DFT results

* α-zirconium oxide phosphate, temp. 600 K: r²SCAN median speed of the phonons responsible for heat conduction along the easiest heat-flow direction 2.9 km s⁻¹, median phonon lifetime (heat-carrying modes, κ_max direction) 1.1 ps
* InO (I4/mmm): HSE06 + spin-orbit coupling intrinsic σ/τ at 900 K 0.00028 ×10¹⁸ per Ω m s
* Mn3V2O8 (Cmce): r2SCAN+U saturation magnetic polarisation J_s 0.38 T
* MgCdTe2 (Pmc21), electrons: r2SCAN + spin-orbit coupling Seebeck coefficient α for a doping density of 1e+18/cm³ at 900 K -416 μV K⁻¹, Seebeck coefficient α for a doping density of 1e+19/cm³ at 900 K -228 μV K⁻¹, Seebeck coefficient α for a doping density of 1e+20/cm³ at 900 K -109 μV K⁻¹
* Bi2Ca4O (I4/mmm), holes: HSE06 + spin-orbit coupling Seebeck coefficient α for a doping density of 1e+18/cm³ at 300 K 377 μV K⁻¹, Seebeck coefficient α for a doping density of 1e+19/cm³ at 300 K 192 μV K⁻¹, Seebeck coefficient α for a doping density of 1e+20/cm³ at 300 K 61 μV K⁻¹
* ScIrO4 (P21/c): r²SCAN one-dimensional rms displacement of Sc atoms at 0 K 0.042 Å, one-dimensional rms displacement of Ir atoms at 0 K 0.025 Å, one-dimensional rms displacement of O atoms at 0 K 0.053 Å
* Ba2FeO5Sc (P21/m): r2SCAN+U heat capacity per unit mass at constant volume and 298 K 0.410 J g⁻¹ K⁻¹
* cubic lanthanum oxide (Ia-3), temp. 600 K: r²SCAN median phonon mean free path for heat conduction 44 nm, median group velocity v_g of the heat carriers 2.5 km s⁻¹, median heat-carrier lifetime 13 ps
* BaO6TeTi (P312), holes: HSE06 + spin-orbit coupling Seebeck coefficient α for a doping density of 1e+18/cm³ at 900 K 831 μV K⁻¹, Seebeck coefficient α for a doping density of 1e+19/cm³ at 900 K 632 μV K⁻¹, Seebeck coefficient α for a doping density of 1e+20/cm³ at 900 K 434 μV K⁻¹, Seebeck coefficient α for a doping density of 1e+21/cm³ at 900 K 238 μV K⁻¹
* lithium arsenate (Li3AsO4) (Pmn21): r²SCAN average volume per atom 10 Å³ per atom
* layered LiO2Rh (R-3m), temp. 300 K: r²SCAN cubic force at classical thermal amplitudes (% of harmonic) 17, four-phonon percentage of the total scattering rate of heat-carrying phonons 33, percentage of lattice thermal conductivity from wave-like tunnelling 5
* AgBiCr2O8 (I-4), holes: HSE06 + spin-orbit coupling (remark: The holes are so heavy that they may hop rather than move in bands, which the calculation assumes) maximum power factor per unit relaxation time (PF/τ) at 300 K 12 ×10¹⁰ W/(m K² s), maximum power factor per unit relaxation time (PF/τ) at 600 K 15 ×10¹⁰ W/(m K² s), maximum power factor per unit relaxation time (PF/τ) at 900 K 15 ×10¹⁰ W/(m K² s)
* B2 rhodium aluminide, Al 2p core electrons, reference: aluminium, in space group 225: r²SCAN electron binding energy with the Fermi level taken as zero 73.08 eV, XPS binding energy shift 0.38 eV, initial-state component of the XPS chemical shift -0.17 eV, core-hole screening contribution to the binding energy shift 0.55 eV
* Ca2F6Pd (Cmce), temp. 300 K: r²SCAN frequency ω at which the normalized cumulative κ_L reaches 50% 62 cm^-1, frequency ω at which the normalized cumulative κ_L reaches 90% 205 cm^-1
* Se6TeTi2 (C2/m), temp. 300 K: r2SCAN+rVV10 κ_ph ∥ a 2.8 W/(m·K), b-direction phonon thermal conductivity k_ph 4.2 W/(m·K), lattice thermal conductivity κ_l in the c direction 2.3 W/(m·K)
* GaLiO6Se2 (I-42d): r²SCAN one-dimensional rms displacement of Li atoms at 0 K 0.093 Å, one-dimensional rms displacement of Ga atoms at 0 K 0.038 Å, one-dimensional rms displacement of Se atoms at 0 K 0.039 Å, one-dimensional rms displacement of O atoms at 0 K 0.060 Å
* CdO2Zn (P3m1), temp. 300 K: r²SCAN κ_ph ∥ a 13 W/(m·K), b-direction phonon thermal conductivity k_ph 13 W/(m·K), lattice thermal conductivity κ_l in the c direction 9.8 W/(m·K)
* NiSc6Te2 (P-62m): r²SCAN u_rms of Sc along c at 298 K 0.105 Å, r.m.s. amplitude of thermal vibration of Sc transverse to the c-axis at T = 298 K 0.092 Å, u_rms of Ni along c at 298 K 0.089 Å, r.m.s. amplitude of thermal vibration of Ni transverse to the c-axis at T = 298 K 0.170 Å, u_rms of Te along c at 298 K 0.077 Å, r.m.s. amplitude of thermal vibration of Te transverse to the c-axis at T = 298 K 0.084 Å
* CuF5Y (C2/c), temp. 300 K: r²SCAN median phonon mean free path for heat conduction 4.4 nm, median group velocity v_g of the heat carriers 2.7 km s⁻¹, median heat-carrier lifetime 1.6 ps
* LiO3RbZn2 (P42/mnm), CB electrons: r2SCAN + spin-orbit coupling Seebeck coefficient α for a doping density of 1e+18/cm³ at 600 K -446 μV K⁻¹, Seebeck coefficient α for a doping density of 1e+19/cm³ at 600 K -252 μV K⁻¹, Seebeck coefficient α for a doping density of 1e+20/cm³ at 600 K -94 μV K⁻¹
* AgBiMo2O8 (I-4m2), CB electrons: HSE06 + spin-orbit coupling Seebeck coefficient α for a doping density of 1e+18/cm³ at 900 K -751 μV K⁻¹, Seebeck coefficient α for a doping density of 1e+19/cm³ at 900 K -553 μV K⁻¹, Seebeck coefficient α for a doping density of 1e+20/cm³ at 900 K -355 μV K⁻¹, Seebeck coefficient α for a doping density of 1e+21/cm³ at 900 K -162 μV K⁻¹
* CoP2O6 (C2/c): r2SCAN+U Co-projected mean phonon frequency 204 cm^-1, P-projected mean phonon frequency 642 cm^-1, O-projected mean phonon frequency 532 cm^-1
* K2MnU3O11 (R-3c): r2SCAN+U and HSE06 static relative permittivity 20
* CsLi2(NH2)3 (Cmcm), electrons: HSE06 + spin-orbit coupling maximum power factor per unit relaxation time (PF/τ) at 300 K 2.8 ×10¹⁰ W/(m K² s), maximum power factor per unit relaxation time (PF/τ) at 600 K 7.9 ×10¹⁰ W/(m K² s), maximum power factor per unit relaxation time (PF/τ) at 900 K 14 ×10¹⁰ W/(m K² s)